Computed values

According to r2SCAN, AgTaO3 (P-1) has a decomposition energy ΔE$_d$ (compound minus competing phases) of 47 meV/atom. According to r2SCAN, rhombohedral sodium metatantalate (No. 161) has a decomposition energy ΔE$_d$ (compound minus competing phases) of -53 meV/atom. According to r²SCAN+rVV10, Sr3H3I2Br (Pmm2) has a decomposition energy ΔE$_d$ (compound minus competing phases) of 7 meV/atom. According to r²SCAN+rVV10, LiBaBr3 (Ama2) has a decomposition energy ΔE$_d$ (compound minus competing phases) of 21 meV/atom. At the r²SCAN+rVV10 level, monoclinic KAsS$_2$ (No. 9) shows a decomposition energy ΔE$_d$ (compound minus competing phases) of 42 meV/atom. According to r²SCAN+rVV10, monoclinic CuGeSiP$_3$ (No. 9) has a decomposition energy ΔE$_d$ (compound minus competing phases) of 2 meV/atom and an atomization energy per atom of 4.14 eV/atom. According to r2SCAN, trigonal LiPd$_2$H$_2$ (No. 164) has a decomposition energy ΔE$_d$ (compound minus competing phases) of 10 meV/atom and a total DOS at the Fermi energy of 0.20 per eV per atom. At the r²SCAN+rVV10 level, rhombohedral TlAsTe$_2$ (No. 166) shows a decomposition energy ΔE$_d$ (compound minus competing phases) of 18 meV/atom. At the r²SCAN+rVV10 level, monoclinic YBr$_4$O(ClO$_2$) (No. 7) shows a decomposition energy ΔE$_d$ (compound minus competing phases) of 256 meV/atom. At the r2SCAN level, tetragonal Ti$_2$VFe$_4$Al (No. 123) shows a decomposition energy ΔE$_d$ (compound minus competing phases) of 21 meV/atom, an atomization energy per atom of 4.78 eV/atom and a total DOS at the Fermi energy of 0.06 per eV per atom. According to r²SCAN+rVV10, trigonal BiGeNbO$_6$ (No. 149) has a decomposition energy ΔE$_d$ (compound minus competing phases) of 68 meV/atom. According to r2SCAN, rhombohedral TlSbSe$_2$ (No. 160) has a decomposition energy ΔE$_d$ (compound minus competing phases) of 24 meV/atom. At the r²SCAN+rVV10 level, triclinic Ag$_2$InRhF$_8$ (No. 2) shows a decomposition energy ΔE$_d$ (compound minus competing phases) of 26 meV/atom.